1. clean (100) surface of TiN, reaction RuCpEt(CO)2 → Ru(C5H5)Et(CO)* + CO* (RuCpEt(CO)2 = dicarbonyl(cyclopentadienyl)(ethyl)ruthenium) at a full inhibitor layer of acetic acid (bound by AcOH → C2H3O2* + ½ H2; 5.6 per nm²), less one molecule per cell,, 1.78 nm² cell: optB88-vdW//r2SCAN+rVV10 (remark: not checked against measurements) transition-state energy relative to the separated reactants 0.50 eV, transition-state energy relative to the adsorbed state 1.86 eV, ΔE‡ shift of the TS level by the inhibitor (inhibited − uninhibited, best site on each) 0.99 eV, energy change of reaction from isolated reactants to adsorbed products 0.33 eV
2. amorphous MoO3 with 4.1 OH per nm² (a model of molybdenum's native oxide), carrying the product of O-H* + Ru(EtCp)(NC4H4) → O-Ru(EtCp)* + pyrrole, reaction Ru(EtCp)* + H2 → RuH* + EtCpH, 1.46 nm² cell, gas at 10 Pa: transition-state theory on r2SCAN+rVV10 (remark: not checked against measurements; from a constrained structure, not a true saddle; one patch of a glass that a learned potential made; the precursor's own reaction is doubtful; with estimated vibrations) lg(A/s⁻¹) for the forward reaction of the adsorbed reactant, T = 250 °C 10.9, log k (base 10, k in s⁻¹) for the surface reaction from the adsorbed state at 250 °C 5.7
3. bare W(110), reaction MoOF4 → MoF4* + O* at a full inhibitor layer of butanethiol (bound by BuSH → C4H9S* + ½ H2; 6.1 per nm²), less one molecule per cell,, 1.48 nm² cell: rev-vdW-DF2//r2SCAN+rVV10 (remark: not checked against measurements; the reference layer relaxed to a lower form; the top may be a constrained point on the way into the layer) transition-state energy relative to the separated reactants -1.17 eV, ΔE‡ shift of the TS level by the inhibitor (inhibited − uninhibited, best site on each) 2.42 eV
4. disordered RuO2/Ru(0001) with 3.8 OH nm⁻², a stand-in for ruthenium's native oxide, reaction AlMe2(OiPr) → AlMe(OiPr)* + Me* (AlMe2(OiPr) = isopropoxodimethylaluminium), 1.57 nm² cell: rev-vdW-DF2//r2SCAN+rVV10 (remark: not checked against measurements; a structure isn't fully relaxed; its electronic state is in doubt; one patch of a glass that a learned potential made; the reference surface relaxed to a lower form) energy change of reaction from isolated reactants to adsorbed products -3.11 eV
5. methylated amorphous SiO2 as a model for SiOCH, with 2.8 Si–CH3 nm⁻² and 1.4 OH nm⁻², reaction O-[C3H9Si]* + Si(OH)(OtBu)3 → O-Si(OtBu)3* + [C3H9Si]OH (Si(OH)(OtBu)3 = tris(tert-butoxy)(hydroxy)silane) at a full inhibitor layer of (dimethylamino)trimethylsilane (bound by SiMe3(NMe2) + H* → SiC3H9* + C2H7N; 0.7 per nm²), 1.45 nm² cell: rev-vdW-DF2//r2SCAN+rVV10 (remark: not checked against measurements; one patch of a glass that a learned potential made; the slab may have a lower form) energy change of reaction from isolated reactants to adsorbed products -0.72 eV, energy of the separated products relative to the separated reactants -0.21 eV
6. hydroxylated ZrO2(-111) in the monoclinic phase, with 4.5 bridging OH/nm², MoO2Cl2 adsorbed on a full inhibitor layer of butanethiol (bound by BuSH + OH* → C4H9S* + H2O; 3.0 per nm²), 1.33 nm² cell, gas at 10 Pa: transition-state theory on optB88-vdW//r2SCAN+rVV10 (remark: not checked against measurements; with estimated vibrations) log10 of the equilibrium fractional coverage by the intact molecule at 400 °C, ignoring reactions -0.2
7. amorphous Al2O3 with 7.2 OH per nm², reaction [C2H5S2]* + MoCl5 → Cl* + [C2H5S2]MoCl4 at a full inhibitor layer of 1,2-ethanedithiol (bound by ethanedithiol + OH* → C2H5S2* + H2O; 2.7 per nm²), 1.11 nm² cell, gas at 10 Pa: transition-state theory on HSE06-D3(BJ)//r2SCAN+rVV10 (remark: not checked against measurements; an unconfirmed saddle; one patch of a glass that a learned potential made; the slab has a lower form; with estimated vibrations) E_a(from adsorbed state, 400 °C) in the Arrhenius rate law 0.30 eV, log k (base 10, k in s⁻¹) for the surface reaction from the adsorbed state at 400 °C 11.0, base-10 logarithm of the reverse rate coefficient in s⁻¹ at 400 °C 7.6
8. Si0.5Ge0.5(100) whose mixed Si-Ge dimers bear OH on Si and H on Ge, on alternating sides of the row, reaction O-H* + Ru(EtCp)2 → O-Ru(EtCp)* + EtCpH (Ru(EtCp)2 = bis(ethylcyclopentadienyl)ruthenium) at a full inhibitor layer of (dimethylamino)trimethylsilane (bound by SiMe3(NMe2) + H* → SiC3H9* + C2H7N; 3.3 per nm²), less one molecule per cell,, 1.22 nm² cell: r2SCAN+rVV10 (remark: one random arrangement of the alloy) length of the reacting H–C bond in the transition-state structure 1.12 Å, length of the reacting Ru–O bond in the transition-state structure 2.84 Å, length of the reacting O–H bond in the transition-state structure 1.96 Å, shortest reacting Ru–C bond distance in the transition-state structure, of 5 2.18 Å, r_TS(Ru–C), longest of 5 reacting contacts 2.45 Å
9. wurtzite CoO(0001) with 5.7 bridging OH per nm² (a model of native cobalt oxide), H2O adsorbed on a full inhibitor layer of butylphosphonic acid (bound by BuPO3H2 → PC4H10O3* + H*; 2.8 per nm²), 1.40 nm² cell, gas at 10 Pa: transition-state theory on rev-vdW-DF2//r2SCAN+rVV10 (remark: r2SCAN+rVV10 missed its lab check on layers' densities and losses; includes a rearrangement of the surface; this method nearly closes the oxide's gap) log10 of the equilibrium fractional coverage by the intact molecule at 250 °C, ignoring reactions -7.9
10. a-HfO2 slab with 6.7 surface OH per nm², reaction O-H* + Hf(NMe2)4 → O-Hf(NMe2)3* + HNMe2 (Hf(NMe2)4 = tetrakis(dimethylamido)hafnium) at a full inhibitor layer of benzotriazole (bound by benzotriazole + OH* → C6H4N3* + H2O; 4.2 per nm²), less one molecule per cell,, 1.19 nm² cell: rev-vdW-DF2//r2SCAN+rVV10 (remark: not checked against measurements; a surface atom is drawn up, over an unknown barrier; one patch of a glass that a learned potential made) energy change of reaction from isolated reactants to adsorbed products 0.72 eV, energy of the separated products relative to the separated reactants 0.01 eV
11. clean molybdenum (110) surface, reaction MoCl5 → MoCl4* + Cl* at a full inhibitor layer of FC6H4NH2 (bound by FC6H4NH2 → C6H5NF* + ½ H2; 2.6 per nm²), less one molecule per cell,, 1.54 nm² cell, gas at 10 Pa: transition-state theory on optB88-vdW//r2SCAN+rVV10 (remark: not checked against measurements; its electronic state is in doubt; the product can fall back, so it assumes a further step that takes 1 s; with estimated vibrations) lg(r_net / s⁻¹) per site, competing pathways excluded, T = 250 °C -0.4, lg(r_net / s⁻¹) per site, competing pathways excluded, T = 400 °C -0.3, lg(r_net / s⁻¹) per site, competing pathways excluded, T = 550 °C -0.2
12. clean cobalt (0001) surface, reaction CoCp(CO)2 → Co(CO)2* + C5H5* (CoCp(CO)2 = dicarbonyl(cyclopentadienyl)cobalt) at a full inhibitor layer of acetylacetone (enol) (bound by Hacac → C5H7O2* + ½ H2; 2.7 per nm²), less one molecule per cell,, 1.47 nm² cell: rev-vdW-DF2//r2SCAN+rVV10 (remark: not checked against measurements; from a constrained structure, not a true saddle; other bonds change too) transition-state energy relative to the separated reactants -1.06 eV, transition-state energy relative to the adsorbed state 1.05 eV, ΔE‡ shift of the TS level by the inhibitor (inhibited − uninhibited, best site on each) 1.18 eV
13. clean copper (110) surface, reaction C4H9S* → C4H9* + S* at a full inhibitor layer of butanethiol (bound by BuSH → C4H9S* + ½ H2; 5.6 per nm²), 1.08 nm² cell: transition-state theory on optB88-vdW//r2SCAN+rVV10 (remark: r2SCAN+rVV10 missed its lab check on layers' densities and losses; a surface atom is also pulled from its site; other bonds change too; the products may lie far above their lowest places; with estimated vibrations) base-10 logarithm of the reverse rate coefficient in s⁻¹ at 250 °C 4.9
14. amorphous Si3N4 with 4.3 NH2 and 4.3 NH per nm², reaction [C8H17O3P]H* + Hf(NMe2)4 → [C8H17O3P]Hf(NMe2)3* + HNMe2 (Hf(NMe2)4 = tetrakis(dimethylamido)hafnium) at a full inhibitor layer of octylphosphonic acid (bound by OctPO3H2 + NH2* → PC8H18O3* + NH3; 4.3 per nm²), less one molecule per cell,, 1.16 nm² cell, gas at 10 Pa: transition-state theory on HSE06-D3(BJ)//r2SCAN+rVV10 (remark: not checked against measurements; from a constrained structure, not a true saddle; its edge-sharing tetrahedra may be unusually reactive; one patch of a glass that a learned potential made; the reference layer relaxed to a lower form; the slab has a lower form; with estimated vibrations) E_a(from adsorbed state, 250 °C) in the Arrhenius rate law 1.31 eV, log k (base 10, k in s⁻¹) for the surface reaction from the adsorbed state at 250 °C -4.1, base-10 logarithm of the reverse rate coefficient in s⁻¹ at 250 °C 4.5, log10 of the reactive sticking coefficient at 250 °C -17.8
15. clean tantalum (110) surface, reaction MoCl5 → MoCl4* + Cl* at a full inhibitor layer of aniline (bound by aniline → C6H6N* + ½ H2; 2.4 per nm²), 1.23 nm² cell: optB88-vdW//r2SCAN+rVV10 (remark: not checked against measurements; a product has no bond to the surface, and might desorb) energy change of reaction from isolated reactants to adsorbed products -2.15 eV
16. clean ruthenium (0001) surface, reaction Rh(acac)3 → Rh(acac)2* + acac* (Rh(acac)3 = tris(acetylacetonato)rhodium), 1.57 nm² cell, gas at 10 Pa: transition-state theory on r2SCAN+rVV10 (remark: this method missed its lab check on sticking probabilities; crowded by its periodic images; from a constrained structure, not a true saddle; the adsorbed molecule has a nearly broken bond; the product can fall back, so it assumes a further step that takes 1 s; with estimated vibrations) lg(r_net / s⁻¹) per site, competing pathways excluded, T = 150 °C 0.0, lg(r_net / s⁻¹) per site, competing pathways excluded, T = 250 °C 0.4, lg(r_net / s⁻¹) per site, competing pathways excluded, T = 350 °C 0.5, lg(r_net / s⁻¹) per site, competing pathways excluded, T = 450 °C 0.5